First-principles data

We ran LAK on r²SCAN geometries on a Zn atom (bonded to 3 O and 1 H; to 4 O without the defect; 1.70 Å from the defect) at an O vacancy holding two H (charge +2; as one H on metal and a hydroxyl; the missing O was bonded to 1 In, 1 Ga and 2 Zn; nearest metals Ga at 1.9 Å, Zn at 2.1 Å, Zn at 2.5 Å, In at 2.6 Å and Ga at 3.5 Å) in a-InGaZnO4 model prepared by cooling at 3 K/ps (remark: such values missed their lab check; a learned potential made the glass; includes a lasting rearrangement of the glass) and found that its quadrupole coupling C_Q of ⁶⁷Zn is 14.1 MHz.